Computed values

According to rev-vdW-DF2, breakdown of W(CO)4 already adsorbed on tungsten (110) into W(CO)3* and CO* (remark: this method puts whole depositions too far uphill; a ligand is bound by another atom than usual) has a reaction energy for separately adsorbed reactants and products of -0.18 eV. At the G0W0@ωB97X-D3(BJ)//ωB97X-D3(BJ) level, gaseous Pt(CO)2 (name: dicarbonylplatinum) (remark: not checked against measurements) shows a negative of the energy of occupied level 7 relative to vacuum, counted from the highest, degenerate levels grouped of 19.6 eV, a negative of the energy of occupied level 8 relative to vacuum, counted from the highest, degenerate levels grouped of 20.1 eV and a negative of the energy of occupied level 9 relative to vacuum, counted from the highest, degenerate levels grouped of 35.8 eV. According to HSE06 on r2SCAN geometries, an O atom (bonded to 2 In and 2 Zn; 2.83 Å from the defect) at interstitial H (charge -1; as H on metal; nearest metals Zn at 1.6 Å, Zn at 1.7 Å, Zn at 2.7 Å, In at 2.9 Å and Zn at 3.2 Å) in amorphous In-Zn oxide (In:Zn = 1:3) (remark: such values missed their lab check; a learned potential made the glass; usually not the lowest form at this charge; includes a lasting rearrangement of the glass) has a C_Q(¹⁷O) of 4.40 MHz. According to r2SCAN, an O atom (bonded to 2 In and 2 Zn; to 2 In and 1 Zn without the defect; 2.70 Å from the defect) at an O vacancy with one H 2.2 Å away (charge -1; as H on metal; the missing O was bonded to 2 In and 1 Zn; the metals nearest to the vacant site are Zn at 1.7 Å, In at 1.7 Å, In at 1.9 Å, Zn at 3.1 Å and Zn at 3.5 Å) in amorphous In-Zn-O with In:Zn = 1:1 (remark: not checked against measurements; a learned potential made the glass; it may ionize in a larger cell; metals trap two of the electrons, and in HSE06 such forms are almost never as stable as charge +1; without the cell's charged background, about 0.2 eV higher per unit of positive charge; with the core hole its sign may differ) has an O 1s binding energy shift in the initial-state approximation, relative to the O mean in the pristine film of -0.33 eV and a defect-induced initial-state shift in the O 1s binding energy of the same atom of 0.07 eV. According to rev-vdW-DF2//r2SCAN+rVV10, the etch step (*O)2SiF2 + Cl(g) → (*O)SiClF2 + *O• (Cl• breaking the Si-O back bond, from the Si side; once the site has reacted with 1 HF) on SiO2(101) (α-cristobalite) with 4.9 F nm⁻² (1.63 nm² surface cell) (remark: r2SCAN+rVV10 missed its lab check on barriers; semilocal DFT tends to lower or remove radicals' barriers; without the halogen atom's spin-orbit coupling) has a TS energy relative to separated reactants of 1.05 eV. At the LAK on r2SCAN geometries level, an O atom (bonded to 1 In and 3 Zn; 2.69 Å from the defect) at an O vacancy holding one H (charge -1; as H on metal; the missing O was bonded to 2 In and 1 Zn; nearest metals In at 1.7 Å, Zn at 1.8 Å, In at 2.6 Å, Zn at 2.8 Å and In at 3.0 Å) in amorphous In-Zn-O with In:Zn = 1:5 (remark: such values missed their lab check; a learned potential made the glass; it may ionize in a larger cell; metals trap two of the electrons, and in HSE06 such forms are almost never as stable as charge +1) shows a C_Q(¹⁷O) of -2.74 MHz. At the r2SCAN level, the H-Be pair (H(i)–Be(B)) in zinc blende AsB (ground-state configuration in each charge state) (remark: not checked against measurements) shows an algebraically smallest eigenvalue of Pij, the elastic dipole tensor, in the 0 charge state (positive if the crystal expands) of 6.7 eV, a second-largest principal component of the elastic dipole tensor for charge state 0 (positive if the defect expands the lattice) of 9.0 eV and a largest principal value of the elastic dipole tensor in charge state 0 (positive for lattice expansion) of 9.2 eV. According to r2SCAN+rVV10, a loss peak (mostly the N-H stretch of weakly hydrogen-bonded NH bonded to two Si) in the infrared difference spectrum (after less before, reacting groups only, field normal to the surface, 20 cm-1 line width) of the step N-HfCl3* + N2H4 → N-HfCl2(NHNH2)* + HCl (earlier: HfCl4 binds at N-H and loses Cl as HCl) on β-Si3N4(0001) covered with NH2 (6.0 nm⁻²) and NH (6.0 nm⁻²) (cell area 1.5 nm²) (remark: not checked against measurements; the product may have lower forms) has a decrease in IR intensity per cell (single-line equivalent, matched by peak height) of 17 km/mol.